Simulation summary

LiPtZn$_3$ intermetallic [P2$_1$3] was studied in DFT (r2SCAN), where its net spin moment equals 0.0 μB per atom.